DFT results

a-Ga-Zn-O (cation ratio Ga:Zn = 1:2), O atom (bonded to 4 Zn at 1.91 to 2.01 Å), no defects, quench #4 / LAK on r2SCAN geometries (remark: such values missed their lab check; a learned potential made the glass; the sign means little, as η is near 1) / ¹⁷O quadrupole coupling constant (C_Q): 1.63 MHz
hexagonal tungsten carbide (WC) (P-6m2), phosphorus at an interstitial site, energetically most favorable site, gaseous P2 as the P reservoir / r2SCAN+rVV10 on rescaled r2SCAN geometries (remark: not checked against measurements; the small cell strains the interstitial, raising its energy) / dissolution energy neglecting zero-point vibrations: 4.92 eV / energy of dissolution (r2SCAN ZPVE included): 4.98 eV